Simulation summary

* amorphous Al2O3 with 7.2 F per nm², N atom (bonded to 2 C and Si, and to Al of the surface) of intact adsorbed SiMe3(NMe2), coverage 0.90 per nm²: r2SCAN on r2SCAN+rVV10 geometries (remark: one small patch, and a learned potential made the glass; the surface is metastable, as it has a lower form; a bond of the surface opens) ground-state Bader charge of N -1.55 e, N Bader charge (core-hole state, incl. hole charge) -1.35 e, number of electrons gained by the adsorbate on core-hole formation from Bader analysis, which overestimates the charge transfer 0.11
* wurtzite GaN [P63mc], Mg on Ga's site next to interstitial H, charge 0, atom: N with 3 Ga at 1.91 to 1.92 Å and 1 Mg at 2.02 Å, 2.0 Å from the defect: DFT (r2SCAN) ground-state Bader charge of N -1.73 e, change in N Bader charge relative to the perfect crystal -0.12 e
* bare (0001)-oriented β-Si3N4 surface, surface N atom (bonded to 2 Si, and to Hf of the adsorbate; 0.4 Å below the adsorbate-free surface's top heavy atom; one of 3 alike) beside the adsorbed product of the step HfCl4 → HfCl3* + Cl*, adsorption density 0.67 nm⁻²: r2SCAN on r2SCAN+rVV10 geometries (remark: the surface is metastable, as it has a lower form; the product may have lower forms) ground-state Bader charge of N -2.09 e, N Bader charge (core-hole state, incl. hole charge) -1.62 e, range of initial-state N 1s core-level shifts among like atoms (max − min) 0.06 eV
* Ir(111) surface with a 1/4 ML (2×2) oxygen overlayer in fcc hollow sites, N atom (in C6H19N3Si; bonded to H, 2 C and Si) of reacted SiH(NMe2)3 (rearranged), adsorption density 0.98 nm⁻²: r2SCAN on r2SCAN+rVV10 geometries (remark: other products may be lower) ground-state Bader charge of N -1.42 e
* amorphous SiO2 surface at a coverage of 4.1 OH per nm², N atom (in C7H11HfN; bonded to 2 C and Hf; accepting an H bond from O) of the adsorbed product of the step O-H* + O-Hf(C5H5)(NMe2)2* → (O)2Hf(C5H5)(NMe2)* + HNMe2 (earlier: HfCp(NMe2)3 binds at O-H and loses NMe2 as HNMe2), adsorption density 0.69 nm⁻²: r2SCAN on r2SCAN+rVV10 geometries (remark: one small patch, and a learned potential made the glass; the surface is metastable, as it has a lower form; the product may have lower forms) ground-state Bader charge of N -1.28 e, N Bader charge (core-hole state, incl. hole charge) -1.20 e, number of electrons gained by the adsorbate on core-hole formation from Bader analysis, which overestimates the charge transfer 0.17
* c-BN, (V_N–H_i) defect complex, charge 0, atom: N with 4 B at 1.55 to 1.59 Å, 2.5 Å from the defect: DFT (r2SCAN) ground-state Bader charge of N -2.19 e, change in N Bader charge relative to the perfect crystal 0.00 e
* bare RuAl(110), N atom (bonded to 2 C and Ti; N-C 1.43 to 1.44 Å, N-Ti 1.95 Å) of intact adsorbed Ti(NMe2)4, coverage 1.00 per nm²: r2SCAN on r2SCAN+rVV10 geometries ground-state Bader charge of N -1.31 e, N Bader charge (core-hole state, incl. hole charge) -1.22 e, number of electrons gained by the adsorbate on core-hole formation from Bader analysis, which overestimates the charge transfer 0.64
* gaseous bis(1-dimethylamino-2-methyl-2-propoxo)nickel (Ni(dmamp)2), N atom (bonded to 3 C and Ni; one of 2 alike), isolated molecule: r2SCAN on r2SCAN+rVV10 geometries ground-state Bader charge of N -1.05 e, N Bader charge (core-hole state, incl. hole charge) -1.11 e
* pristine AlN (10-10) facet, N atom (in C2H6N; bonded to 2 C, and to Al of the surface) of the adsorbed product of the step SiMe3(NMe2) → SiMe3* + NMe2*, adsorption density 1.08 nm⁻²: r2SCAN on r2SCAN+rVV10 geometries (remark: the product may have lower forms) ground-state Bader charge of N -1.48 e, N Bader charge (core-hole state, incl. hole charge) -1.30 e, number of electrons gained by the adsorbate on core-hole formation from Bader analysis, which overestimates the charge transfer 0.16
* TaSi2 [P6_222], N replacing Si at a stacking fault with (0001) fault plane, R = 1/6[2-1-10]: DFT (r2SCAN) QTAIM charge of N in the site adjacent to the fault plane -1.86 e, nearest-neighbour distance of N at the site closest to the fault plane 1.895 Å, net atomic charge of N from Bader analysis, far from the fault -1.83 e, distance between N and its closest neighboring atom, far from the fault 1.772 Å, defect relaxation volume away from the fault, in the bulk-like region 2.2 Å3
* TaN(100) (cubic, clean, distorted), surface N atom (bonded to 5 Ta, and to Mo of the adsorbate; 0.6 Å below the adsorbate-free surface's top heavy atom) beside intact adsorbed MoF6, adsorption density 0.65 nm⁻²: r2SCAN on r2SCAN+rVV10 geometries (remark: the thin slab distorts; the surface is metastable, as it has a lower form; at best metastable, as a reacted form is lower) ground-state Bader charge of N -1.71 e, N Bader charge (core-hole state, incl. hole charge) -1.43 e
* 4H-SiC(0001):H (one H on every first-layer Si), N atom (in N2, which has no bond to the surface; bonded to N; accepting an H bond from O; one of 2 alike) of reacted N2O (split into N2 (with no bond to the surface) and OH (with H from the slab, on Si)), adsorption density 1.02 nm⁻²: r2SCAN on r2SCAN+rVV10 geometries (remark: other products may be lower) ground-state Bader charge of N -0.19 e